Compound  Symmetry  Functional  Main component V_zz of the EFG tensor at Zr [×10²¹ V/m²]  Quadrupole asymmetry parameter for zirconium  Magnitude of the Zr quadrupole coupling constant [MHz]  Highest NQR transition frequency for Zr [MHz]  Main component V_zz of the EFG tensor at N [×10²¹ V/m²]  Quadrupole asymmetry parameter for nitrogen
ZrTa2N  P4/nmm, no. 129  r2SCAN  -7.30  0.00  31.1  9.32  -2.20  0.00